DFT results

Crystal; System; Theory; Remark; Result
single gas-phase pair of neutral Ar and Ru atoms; lowest electronic state found, head-on collision, by centre-of-mass energy; scalar-relativistic MP2; "not checked against measurements; less sure, as one determinant describes the pair poorly"; distance of closest approach (at 1 eV) 2.166 Å
single gas-phase pair of neutral Co and Hg atoms; lowest electronic state found, head-on collision, by centre-of-mass energy; scalar-relativistic Hartree-Fock; not checked against measurements; "distance of closest approach (at 3 eV) 2.123 Å; distance of closest approach (at 10 eV) 1.756 Å; distance of closest approach (at 30 eV) 1.456 Å; distance of closest approach (at 100 eV) 1.142 Å; distance of closest approach (at 300 eV) 0.887 Å; distance of closest approach (at 1000 eV) 0.658 Å"
single gas-phase pair of neutral Li and Br atoms; lowest electronic state found, head-on collision, by centre-of-mass energy; scalar-relativistic r2SCAN; not checked against measurements; "distance of closest approach (at 1000 eV) 0.2849 Å; distance of closest approach (at 3000 eV) 0.1678 Å"
single gas-phase pair of neutral Cr and La atoms; lowest electronic state found, head-on collision, by centre-of-mass energy; scalar-relativistic MP2; not checked against measurements; "distance of closest approach (at 1 eV) 1.916 Å; distance of closest approach (at 100 eV) 1.074 Å; distance of closest approach (at 300 eV) 0.853 Å; distance of closest approach (at 1000 eV) 0.616 Å; distance of closest approach (at 3000 eV) 0.4423 Å"
an isolated pair of neutral Kr and Nb atoms; lowest electronic state found, head-on collision, by centre-of-mass energy; scalar-relativistic ωB97M-V; not checked against measurements; "distance of closest approach (at 1000 eV) 0.637 Å; distance of closest approach (at 3000 eV) 0.4577 Å"
an isolated pair of neutral S and Cu atoms; lowest electronic state found, head-on collision, by centre-of-mass energy; scalar-relativistic ωB97M-V; not checked against measurements; "distance of closest approach (at 1000 eV) 0.4805 Å; distance of closest approach (at 3000 eV) 0.3218 Å"
single gas-phase pair of neutral Cl and Sb atoms; lowest electronic state found, head-on collision, by centre-of-mass energy; scalar-relativistic ωB97M-V; not checked against measurements; "distance of closest approach (at 1 eV) 1.827 Å; distance of closest approach (at 3 eV) 1.754 Å; distance of closest approach (at 10 eV) 1.601 Å; distance of closest approach (at 30 eV) 1.389 Å; distance of closest approach (at 100 eV) 1.097 Å; distance of closest approach (at 300 eV) 0.828 Å"
single gas-phase pair of neutral S and K atoms; lowest electronic state found, head-on collision, by centre-of-mass energy; scalar-relativistic LDA; not checked against measurements; "distance of closest approach (at 1 eV) 1.816 Å; distance of closest approach (at 3 eV) 1.705 Å; distance of closest approach (at 10 eV) 1.480 Å; distance of closest approach (at 30 eV) 1.216 Å; distance of closest approach (at 100 eV) 0.952 Å; distance of closest approach (at 300 eV) 0.691 Å"
single gas-phase pair of neutral Kr and Sb atoms; lowest electronic state found, head-on collision, by centre-of-mass energy; scalar-relativistic PBE0; not checked against measurements; "distance of closest approach (at 1000 eV) 0.685 Å; distance of closest approach (at 3000 eV) 0.4807 Å"
single gas-phase pair of neutral Ni and As atoms; lowest electronic state found, head-on collision, by centre-of-mass energy; scalar-relativistic r2SCAN; not checked against measurements; "distance of closest approach (at 1000 eV) 0.562 Å; distance of closest approach (at 3000 eV) 0.3924 Å"
single gas-phase pair of neutral Ir and Au atoms; lowest electronic state found, head-on collision, by centre-of-mass energy; scalar-relativistic PBE0; not checked against measurements; "distance of closest approach (at 300 eV) 1.021 Å; distance of closest approach (at 1000 eV) 0.783 Å; distance of closest approach (at 3000 eV) 0.591 Å"
an isolated pair of neutral Na and Cr atoms; lowest electronic state found, head-on collision, by centre-of-mass energy; scalar-relativistic CCSD(T); not checked against measurements; distance of closest approach (at 3000 eV) 0.2615 Å
single gas-phase pair of neutral Ag and In atoms; lowest electronic state found, head-on collision, by centre-of-mass energy; scalar-relativistic PBE0; not checked against measurements; "distance of closest approach (at 1000 eV) 0.713 Å; distance of closest approach (at 3000 eV) 0.515 Å"
single gas-phase pair of neutral Mg and Cr atoms; lowest electronic state found, head-on collision, by centre-of-mass energy; scalar-relativistic LDA; not checked against measurements; "distance of closest approach (at 1 eV) 2.011 Å; distance of closest approach (at 3 eV) 1.795 Å; distance of closest approach (at 10 eV) 1.457 Å; distance of closest approach (at 30 eV) 1.166 Å; distance of closest approach (at 100 eV) 0.889 Å; distance of closest approach (at 300 eV) 0.630 Å"
single gas-phase pair of neutral La and Hg atoms; lowest electronic state found, head-on collision, by centre-of-mass energy; scalar-relativistic ωB97M-V; not checked against measurements; "distance of closest approach (at 1 eV) 2.479 Å; distance of closest approach (at 3 eV) 2.233 Å; distance of closest approach (at 10 eV) 1.913 Å; distance of closest approach (at 30 eV) 1.607 Å; distance of closest approach (at 100 eV) 1.294 Å; distance of closest approach (at 300 eV) 1.039 Å"
single gas-phase pair of neutral Cl and Tl atoms; lowest electronic state found, head-on collision, by centre-of-mass energy; scalar-relativistic ωB97M-V; not checked against measurements; "distance of closest approach (at 300 eV) 0.858 Å; distance of closest approach (at 1000 eV) 0.620 Å; distance of closest approach (at 3000 eV) 0.4332 Å"
an isolated pair of neutral Ca and Pt atoms; lowest electronic state found, head-on collision, by centre-of-mass energy; scalar-relativistic CCSD(T); "not checked against measurements; lacks spin-orbit coupling, which matters here"; "distance of closest approach (at 1 eV) 1.756 Å; distance of closest approach (at 3 eV) 1.681 Å; distance of closest approach (at 10 eV) 1.528 Å; distance of closest approach (at 30 eV) 1.331 Å; distance of closest approach (at 100 eV) 1.081 Å"
an isolated pair of neutral Sc atoms; lowest electronic state found, head-on collision, by centre-of-mass energy; scalar-relativistic PBE0; not checked against measurements; "distance of closest approach (at 1000 eV) 0.4826 Å; distance of closest approach (at 3000 eV) 0.3208 Å"
single gas-phase pair of neutral B and Br atoms; lowest electronic state found, head-on collision, by centre-of-mass energy; scalar-relativistic LDA; not checked against measurements; "distance of closest approach (at 1000 eV) 0.3579 Å; distance of closest approach (at 3000 eV) 0.2141 Å"
an isolated pair of neutral In and Xe atoms; lowest electronic state found, head-on collision, by centre-of-mass energy; scalar-relativistic Hartree-Fock; not checked against measurements; "distance of closest approach (at 1 eV) 2.813 Å; distance of closest approach (at 3 eV) 2.403 Å; distance of closest approach (at 10 eV) 1.986 Å; distance of closest approach (at 30 eV) 1.633 Å; distance of closest approach (at 100 eV) 1.282 Å; distance of closest approach (at 300 eV) 1.012 Å"
single gas-phase pair of neutral Ni and Y atoms; lowest electronic state found, head-on collision, by centre-of-mass energy; scalar-relativistic LDA; not checked against measurements; "distance of closest approach (at 1 eV) 1.557 Å; distance of closest approach (at 3 eV) 1.506 Å; distance of closest approach (at 10 eV) 1.389 Å; distance of closest approach (at 30 eV) 1.223 Å; distance of closest approach (at 100 eV) 1.000 Å; distance of closest approach (at 300 eV) 0.797 Å"
single gas-phase pair of neutral Ir and Hg atoms; lowest electronic state found, head-on collision, by centre-of-mass energy; scalar-relativistic r2SCAN; not checked against measurements; "distance of closest approach (at 300 eV) 1.033 Å; distance of closest approach (at 1000 eV) 0.788 Å; distance of closest approach (at 3000 eV) 0.594 Å"
pair of neutral S atoms in vacuum; lowest electronic state found, head-on collision, by centre-of-mass energy; scalar-relativistic CCSD(T); not checked against measurements; "distance of closest approach (at 1000 eV) 0.4287 Å; distance of closest approach (at 3000 eV) 0.2637 Å"
an isolated pair of neutral K and Ag atoms; lowest electronic state found, head-on collision, by centre-of-mass energy; scalar-relativistic LDA; not checked against measurements; "distance of closest approach (at 1 eV) 1.932 Å; distance of closest approach (at 3 eV) 1.798 Å; distance of closest approach (at 10 eV) 1.572 Å; distance of closest approach (at 30 eV) 1.328 Å; distance of closest approach (at 100 eV) 1.045 Å; distance of closest approach (at 300 eV) 0.810 Å"